Computed values

rhombohedral Ga3AlBSb5 in R3m, (0001) plane strained biaxially by +3%
functional: r2SCAN
unit cell dimension a: 4.351 angstrom
lattice constant c: 51.45 angstrom
crystal density: 5.053 g cm⁻³
mean nearest-neighbour (NN) spacing: 2.578 angstrom
shortest Ga–neighbor distance in the first coordination shell: 2.650 angstrom
first-shell Ga bond distance (max.): 2.665 angstrom

Ti4AlN3 MAX phase, sheared by +5.4% between the [1-100] and [11-20] axes
functional: r2SCAN
strain energy: 15.93 meV/atom
shear component of the stress tensor: 8.598 GPa

trigonal Sr3Al3Si2SbO14 in P321
functional: r2SCAN
calculated smallest valence-to-conduction band gap at the same k-point: 4.928 eV

tetragonal Zn2PbSe4 in I-42m
functional: PBEsol
crystal density: 6.161 g cm⁻³
mean nearest-neighbour (NN) spacing: 2.483 angstrom
unit cell dimension a: 5.517 angstrom
lattice constant c: 11.58 angstrom
mean distance between the lead site and the 4 closest atoms: 2.691 angstrom